Computed values

r2SCAN meta-GGA predicts that interstitial C in Pd3Rh2 in R-3m, no. 166 has a binding energy of one added C atom of -0.54 eV, a volume that one added C atom takes up of 10.3 Å³ and a change of the cell's net moment with one C atom added of 12.27 μB.